Simulation summary

HSE06 gives Pb3(SeO3)2Cl2 (C2/c, monoclinic) a computed energy band gap of 4.10 eV.

r²SCAN+rVV10 gives K3PrTm2Te6 (C2/m, monoclinic) an average volume per atom of 35.2 Å^3/atom.

r²SCAN+rVV10 predicts that Rb2BaPaSe4 (P2/m, monoclinic) has a NN Pa–Se separation of 2.84 Å, a NN Ba–Se separation of 3.21 Å and a NN Rb–Se separation of 3.37 Å.

r²SCAN gives Y11Cu4Zn9 (Cmmm, orthorhombic) an average Bader volume of Y of 17.3 Å3, an average Bader volume of Cu of 22.0 Å3 and an average Bader volume of Zn of 26.4 Å3.

r²SCAN predicts that LaPdSbH (P3m1, trigonal) has a density of states at the Fermi energy of 0.21 per eV per atom.

r²SCAN predicts that KBaGdMo3O12 (C2, monoclinic) has an electric field gradient V_zz at K of 1.34 ×10²¹ V/m², a K-site field-gradient asymmetry parameter of 0.92, an absolute value of the nuclear quadrupole coupling constant of potassium of 1.96 MHz, a highest K NQR frequency of 1.11 MHz, an electric field gradient V_zz at Ba of 6.96 ×10²¹ V/m² and a Ba-site field-gradient asymmetry parameter of 0.90.

r²SCAN gives CaAgScS3 (Cmcm, orthorhombic) an electron occupation of the 4d subshell per silver atom of 9.7, a normalized first moment of the occupied Ag 4d projected density of states about the VBM of -4.26 eV, an electron occupation of the 3d subshell per scandium atom of 1.6, an electron occupation of the 3p subshell per sulfur atom of 5.0 and a normalized first moment of the occupied S 3p projected density of states about the VBM of -2.67 eV.

r²SCAN gives Li3MnU3S8 (R-3m, rhombohedral) a computed width of the forbidden gap in the insulating spin sub-band of 2.80 eV.